First-principles data

When cubic BaF2(110) (8.7 Å film) is calculated with PBEsol+D3 (remark: doubtful: the pseudopotential, basis or grid may have caused an error), the ionization energy is 6.13 eV.
When a sheet of BaFSbSe2 (space group P2_1/c, #14) (2 layers) is calculated with r²SCAN+rVV10, the ionization energy is 5.77 eV.
When a sheet of AlCl3 (space group R-3, #148) (3 layers) is calculated with optB88-vdW, the ionization energy is 8.20 eV.
We ran r²SCAN+D4 on a sheet of B2O6U (space group C2, #5) (1 layer) and found that its ionization energy is 8.24 eV.
We ran DFT (PBEsol) on the (100) surface of BiF3 (space group Pnma) (13.0 Å film) and found that its ionization energy is 7.35 eV.
We ran HSE06 hybrid DFT on a neutral vacancy on the P sublattice in a sheet of AuPS2 (32-atom cell) (remark: doubtful) and found that its ionization energy is 6.02 eV.
We ran r²SCAN+D4 on BeCu2I4(101) (space group I-42m, #121) (10.5 Å film) and found that its ionization energy is 5.42 eV.
We ran EV93 on the (010) surface of SnGe4C (space group Cm) (7.6 Å film) and found that its ionization energy is 4.10 eV.
When a (100) film of Ba2F6Mg (about 8 Å thick (on the ordered crystal's own axes)) is calculated with DFT (PBEsol), the ionization energy is 7.28 eV.
When BrCl2LiMg(010) (space group P2_1/m, #11) (11.3 Å film) is calculated with WC, the ionization energy is 7.04 eV.
We ran BEEF-vdW on the (11-20) surface of NaCuBrI (space group P3m1) (4.3 Å film) and found that its ionization energy is 5.15 eV.
When Cu3Se2Tl(110) (space group C2/m, #12) (11.1 Å film) is calculated with HSE06 hybrid DFT, the ionization energy is 4.66 eV.
We ran SCAN on AlN2Sc(11-20) (space group P3m1, #156) (8.3 Å film) and found that its ionization energy is 4.62 eV.
We ran rVV10 on a sheet of Br6CuRu (space group C2/m, #12) (1 layer) and found that its ionization energy is 6.20 eV.
When the (010) surface of Sr3Al2Sn4 (space group C2/m) (4.5 Å film) is calculated with r2SCAN meta-GGA, the ionization energy is 3.58 eV.
When F6ReSr(001) (space group Fm-3m, #225) (13.0 Å film) is calculated with HSE06 hybrid DFT, the ionization energy is 6.75 eV.
When CdGeO3(001) (space group C2/c, #15) (10.5 Å film) is calculated with N12-SX, the ionization energy is 7.43 eV.
When O3PbSn(110) (space group C2/m, #12) (12.7 Å film) is calculated with HSE06 hybrid DFT, the ionization energy is 6.03 eV.
We ran optPBE-vdW on As4BeCdSn2(100) (space group I-4, #82) (14.5 Å film) and found that its ionization energy is 4.90 eV.
When PtSc6Se5(010) (space group C2/m, #12) (5.7 Å film) is calculated with DFT (PBEsol), the ionization energy is 3.19 eV.
When Ag2CaS2(11-20) (space group P-3m1, #164) (10.3 Å film) is calculated with N12-SX, the ionization energy is 5.11 eV.
We ran TASK on a sheet of F2O2U (space group R-3m, #166) (3 layers) and found that its ionization energy is 9.20 eV.
When Al2InNP2(100) (space group I-4m2, #119) (7.5 Å film) is calculated with r2SCAN meta-GGA, the ionization energy is 4.95 eV.
When Cl2Rb(100) (space group I4/mmm, #139) (11.2 Å film) is calculated with DFT (PBEsol), the ionization energy is 5.34 eV.